{"formula": "Mg₈Ir₂Pt", "sg": "Immm", "xc": "r2SCAN", "density of states at the Fermi energy [per eV per atom]": 0.37}